DFT results

Q: What does r²SCAN+rVV10 give for WPF (P-6m2, No. 187)?
A: The density of states within about 0.2 eV of the Fermi level is 0.746 states/eV per atom.

Task: estimate the PBEsol result for a sheet of SnCdSe2 (+0.75% uniaxial strain along a shortest lattice vector) (remark: doubtful).
Answer: electron affinity 4.08 eV

Task: estimate the PBE result for W3Mo5N8 (P3m1, No. 156) (pressure: 4 GPa).
Answer: density of states within about 0.4 eV of the Fermi level 0.381 states/eV per atom

Q: What does PET-OMat-S (machine-learned potential) give for Sc3In2N5 (Immm, No. 71) (remark: without LO-TO splitting)?
A: The top optical phonon is 582 cm-1.

Task: estimate the PBEsol result for BaPbZr2O6 (Pmm2, No. 25) (uniaxial strain ε = -0.5% along [010]).
Answer: longest distance from Ba to its first shell of neighbours 3.131 Å and mean transverse strain 0.126 %

Task: estimate the PBE result for W2NbCN2 (Pm, No. 6) (lattice fixed to that of Ta2NbCN2).
Answer: density of states within about 0.2 eV of the Fermi level 0.371 states/eV per atom

Q: What does r2SCAN give for Sc2InAl2N5 (Immm, No. 71)?
A: The longest distance from Sc to its first shell of neighbours is 2.295 Å.

Task: estimate the PBE result for Ag2S (silver sulfide) (Pn-3m, No. 224).
Answer: Poisson's ratio (Hill average) 0.488

Task: estimate the MACE-MPA-0 (machine-learned potential) result for Fe3RuPtNi (P3m1, No. 156) (remark: not the ground state).
Answer: shear modulus (Hill average) 52.66 GPa, Young's modulus (Hill average) 144.8 GPa, elastic constant C11 310.0 GPa, elastic constant C12 141.4 GPa, elastic constant C13 123.8 GPa and elastic constant C33 344.6 GPa

Experimentally, Si (Ia-3) has a bulk modulus of 117 GPa (Si-III (bc8), pressure derivative fixed at 5, compression).
Q: What does r2SCAN give for Si (silicon) (Ia-3, No. 206)?
A: The bulk modulus is 93 GPa.

Task: estimate the HSE06 result for BiVO4 (bismuth vanadate) (P4/nbm, No. 125) ((001) plane strained biaxially by +1%).
Answer: theoretical smallest direct gap 2.398 eV

Q: What does PET-OMat-S (machine-learned potential) give for FeSi2 (P4/mmm) (+1.5% uniaxial strain along [100], other dimensions held) (remark: without LO-TO splitting)?
A: The top optical phonon is 522 cm-1.

Q: What does r²SCAN+rVV10 give for B2NAs (P-6m2, No. 187) (lattice fixed to that of B2NP)?
A: The density of states within about 0.2 eV of the Fermi level is 0.009 states/eV per atom.

Task: estimate the GLLB-SC result for KCaCO3F (P-6m2, No. 187).
Answer: theoretical band gap 8.74 eV

Q: What does optB88-vdW give for SrSiN2 (P4/nmm, No. 129)?
A: The elastic constant C11 is 199.4 GPa, the elastic constant C12 is 199.8 GPa, the elastic constant C13 is 59.55 GPa, the elastic constant C33 is 221.6 GPa and the elastic constant C44 is 64.21 GPa.

Q: What does revPBE give for Sn3SiO8 (Immm, No. 71) ((001) plane strained biaxially by +1.5%)?
A: The mean electron mass is 0.21 m_e.